When an extra Mo atom in amorphous Si4O5N2 (charge +1, mean over cells' lowest sites) is calculated with DFT (r2SCAN) (remark: this method missed its lab check; a learned potential made the glass), the shortest interatomic distance from Mo is 1.98 Å.

We ran RPBE ΔSCF on r2SCAN+rVV10 geometries on an N atom (bonded to H and 2 C) of gaseous ethylmethylamine (HNEtMe) (isolated molecule) and found that its N 1s BE (vs. E_vac, one-point calibration to experiment) is 404.61 eV and its XPS chemical shift of N 1s vs. N bonded to 3 H in NH3(g) is -0.91 eV.

When Ti-site-substituted TiO2 of α-PbO2 type containing 1 Hf per 16-formula-unit cell (stress-free) is calculated with HSE06 on r2SCAN+rVV10 geometries (remark: the same calculation in r2SCAN+rVV10 missed its lab check; these methods wrongly put other TiO2 phases below rutile; the α-PbO2-type cell's phonons weren't tested), the energy relative to rutile is -16.1 meV per formula unit.

When a Ga atom (with a share of the trapped electrons; neighbours O at 1.86, 1.87 and 1.90 Å; nearest metal In at 2.57 Å; 1.85 Å from the defect) at an O vacancy holding one H (charge -1; as H on metal; the missing O was bonded to 2 In, 1 Ga and 1 Zn; nearest metals Ga at 1.9 Å, Zn at 1.9 Å, In at 2.1 Å, In at 2.3 Å and In at 3.7 Å) in amorphous phase of In-Ga-Zn-O with 3:1:2 cation stoichiometry is calculated with DFT (r2SCAN) (remark: a learned potential made the glass; metals trap two of the electrons, and in HSE06 such forms are almost never as stable as charge +1), the defect-induced increase in the s-electron population of the atom's sphere is 0.07.

When Ge on Al's site next to interstitial H in alpha-Al2O3 (R-3c) (charge -1, spin 1/2, about C3 symmetry, nucleus: Ge with 1 H at 1.48 Å and 3 O at 1.95 Å, part of the defect and with the most spin) is calculated with r2SCAN on HSE06 geometries (remark: the isotropic part lacks core polarization), the isotropic hyperfine coupling A_iso of the ⁷³Ge nucleus is -1149 MHz and the uniaxial part (A∥ − A_iso)/2 of the Ge-73 hyperfine tensor is -16.7 MHz.

When cleavage of hydrogen from surface-bound CH3CH(CH3)N, with CH3C(CH3)N and H both staying adsorbed, on NiSi2(111) terminated by silicon is calculated with rev-vdW-DF2 (remark: this method missed its lab check), the ETS − EIS, with the adsorbed reactant as initial state is 0.57 eV.

We ran rev-vdW-DF2 on CCHCHCHC adsorbed on Al-terminated θ-CuAl2(001) and found that its minimum adsorbate–surface C–Al distance is 2.00 Å, its maximum C–C bond distance in the adsorbate is 1.43 Å and its maximum C–H bond distance in the adsorbate is 1.10 Å.

When the etch step (*O)3Si(OH) + HF(g) + H2O(g) → (*O)2SiF(OH) + *OH + H2O(g) (HF breaking the Si-O back bond, with H2O as the proton's relay) on amorphous SiO2 with 1.4 free OH per nm² (at the Si that starts bonded to O at 1.62, O at 1.63, O at 1.65 and O at 1.66 Å, whose 1.66 Å bond breaks, 1.45 nm² cell) is calculated with HSE06-D3(BJ)//r2SCAN+rVV10 (remark: not checked against measurements; one patch of a glass that a learned potential made; one site of one small amorphous model; the surface is metastable, as it has a lower form), the reaction energy before product desorption (relative to isolated reactants) is -2.63 eV.

We ran r2SCAN+rVV10 on HfCl4 adsorbed on a full inhibitor layer of butylamine (bound by BuNH2 → C4H10N* + ½ H2; 6.1 per nm²), less one molecule per cell, on clean (111) surface of copper (1.48 nm² cell) (remark: the adsorbed precursor has a lower state, perhaps behind a barrier) and found that its closest approach of the molecule's Hf to any inhibitor H atom is 3.33 Å, its precursor Hf height relative to the top of the undisturbed layer (highest heavy atom) is 1.6 Å and its Bader charge of the adsorbate is 0.00 e.

When B2 RhBe is calculated with DFT (r2SCAN) (remark: not checked against measurements), the EPC constant λ is 0.364, the λtr is 0.475 and the Allen-Dynes logarithmic average phonon frequency is 22.3 meV.

We ran PBE0-D3(BJ)//ωB97X-D3(BJ) on the ionizing electron–Zn(NCO)2 collision in the gas phase that yields the Zn(NCO) cation, a neutral NCO fragment and 2 free electrons (remark: not checked against measurements) and found that its thermochemical threshold Eth(0 K) is 13.25 eV.

We ran LAK on r2SCAN geometries on an H atom (neighbours Ga at 1.61 Å (which has 3 O), In at 2.08 Å (5 O); nearest O at 2.65 and 2.67 Å) at an O vacancy holding one H (charge 0; as H on metal; the missing O was bonded to 2 In, 1 Ga and 1 Zn; nearest metals In at 1.9 Å, In at 2.0 Å, In at 2.6 Å, In at 2.8 Å and Ga at 3.4 Å) in amorphous phase of In-Ga-Zn-O with 2:3:1 cation stoichiometry (remark: a learned potential made the glass; this form is never the stable one in HSE06) and found that its Ns↑ − Ns↓ in the atom's PAW sphere is 0.002 electrons.

When the decomposition of chemisorbed or physisorbed CH3CNHCH2 to surface-bound CH3CNCH2 and H on Ni/Si-terminated NiSi(111) is calculated with rev-vdW-DF2 (remark: not checked against measurements), the ΔrE for separately adsorbed species is -0.41 eV.

We ran RPBE-D3//r2SCAN+rVV10 on AlMe3 adsorbed on Si0.5Ge0.5(100), with OH on each dimer's Si and H on its Ge, on alternate sides of the row (coverage 0.82 per nm², reacted: split into AlC2H7O (with OH from the surface, unbound) and CH3 (on Si), 1 Al-C bond opened) (remark: not checked against measurements; one random arrangement of the alloy; counts from the monomer, though the vapour can be largely dimers; other products may be lower) and found that its adsorption energy of the reacted state relative to the gas-phase molecule (negative if exothermic) is -1.52 eV.

When the reaction RuO(chd)* → Ru(chd)* + O* on Ru(10-11) (chd: 1,3-cyclohexadiene) is calculated with harmonic transition-state theory on rev-vdW-DF2 (remark: this method missed its lab check on barriers), the base-10 logarithm of the forward reaction rate constant in s⁻¹ at 200 °C is 8.7, the base-10 logarithm of the forward reaction rate constant in s⁻¹ at 300 °C is 9.5, the base-10 logarithm of the forward reaction rate constant in s⁻¹ at 400 °C is 10.1 and the log₁₀(k_−1/s⁻¹), reverse step, per site with θ = 1 for each reacting adsorbate, T = 300 °C is 7.3.

When N doping on the O site in an amorphous SiO2 capacitor stack with Pt(111) electrodes on both sides (1.3 Å from the electrode's outer plane at interface 1, at a site bonded to 2 Pt + 1 Si, 9.9×10¹³ per cm²) is calculated with DFT-PBEsol (remark: one site in one model; not checked against measurements), the formation energy with EF at the electrode Fermi level, relative to N2 and O2 molecules is 1.63 eV.

When Cu on Zn's site at the prismatic stacking fault on (11-20) in ZnO (P63mc) (with a shift of 1/2[1-101], charge -1) is calculated with PBEsol on r2SCAN geometries (remark: not checked against measurements; the charge may not stay on the guest), the E_seg at the site nearest the fault plane, negative for binding is -0.252 eV.

We ran r2SCAN-D4/SMD//B3LYP-D4 on Si–N bond cleavage by aqueous H2PO4⁻ in the silicon nitride cluster model SiF3-N(SiH3)2 (3 further explicit waters, etchant at 1 mol/L, an alternative to the lowest path found, associative path) (remark: this method missed its lab check; ωB97M-V's Si-N barriers are far below those from measured etch rates) and found that its ΔG‡ at 25 °C (maximum rise in G from the reactants or any prior minimum) is 40.3 kJ/mol.

We ran DFT (r2SCAN) on a Ga atom (bonded to 5 O; 3.15 Å from the defect) at an O vacancy holding two H (charge 0; as two H on metals; the missing O was bonded to 1 In and 3 Ga; nearest metals Ga at 2.1 Å, Ga at 2.1 Å, In at 2.3 Å, Ga at 2.8 Å and In at 3.5 Å) in amorphous In-Ga-O with In:Ga = 1:5 (remark: such values missed their lab check; a learned potential made the glass) and found that its ⁷¹Ga quadrupolar coupling constant C_Q is 11.2 MHz and its EFG asymmetry parameter η is 0.72.

We ran transition-state theory on r2SCAN+rVV10 on the reaction N-H* + Si2Cl6 → N-Si(SiCl3)Cl2* + HCl on amorphous Si3N4 with 4.3 NH2 and 4.3 NH per nm² (1.16 nm² cell, gas at 10 Pa) (remark: this method missed its lab check on sticking probabilities; includes a surface proton's move; its edge-sharing tetrahedra may be unusually reactive; one patch of a glass that a learned potential made; the slab has a lower form) and found that its Arrhenius activation energy of the reaction from the adsorbed state at 250 °C is 0.63 eV, its log10 of the first-order pre-exponential factor for reaction of the adsorbed species in s⁻¹ at 250 °C is 12.5 and its log10 of the forward rate constant from the adsorbed state (s⁻¹) at 250 °C is 6.5.

We ran PBEsol on HSE06 geometries on the O–O complex (O(i)–O(i)) in monoclinic gallia (charge +1, spin 1/2, about C1 symmetry, nucleus: Ga with 6 O at 1.92 to 2.08 Å, 2.94 Å from the atom with the most spin) (remark: this charge is never the stable one) and found that its ⁶⁹Ga quadrupolar coupling constant CQ is -11.6 MHz and its N↑ − N↓ in the atom's Voronoi cell is -0.002 electrons.

When a Zn atom (neighbours O at 1.89, 1.99 and 2.08 Å; H at 1.56 Å; nearest metal Zn at 2.80 Å; 1.56 Å from the defect) at an O vacancy holding one H (charge -1; as H on metal; the missing O was bonded to 4 Zn; nearest metals Zn at 1.7 Å, Zn at 2.1 Å, Zn at 2.2 Å, Zn at 2.7 Å and Ga at 3.1 Å) in amorphous Ga-Zn-O with Ga:Zn = 1:5 is calculated with HSE06 on r2SCAN geometries (remark: such values missed their lab check; a learned potential made the glass; it may ionize in a larger cell; metals trap two of the electrons, and in HSE06 such forms are almost never as stable as charge +1), the nuclear quadrupole coupling constant C_Q of ⁶⁷Zn is -27.2 MHz and the EFG asymmetry parameter η is 0.40.

When CH2OH(a) → CHOH(a) + H(a) on the Ni(111) facet is calculated with rev-vdW-DF2 (remark: not checked against measurements), the ΔrE for separately adsorbed species is -0.32 eV.

We ran hybrid DFT (HSE06) on the C–vacancy complex (C(O)–V(O)) in hafnium dioxide (HfO2) (Pca2_1) (charge -1, spin 1/2, on the O site with 3 Hf at a mean 2.10 Å and the O site with 4 Hf at a mean 2.18 Å, about C1 symmetry) (remark: this charge is never the stable one; the electron may be partly the host's own) and found that its total spin-up minus spin-down population of the C atoms is 0.07 electrons, its total spin-up minus spin-down population of the Hf atoms is 0.63 electrons and its total spin-up minus spin-down population of the O atoms is 0.30 electrons.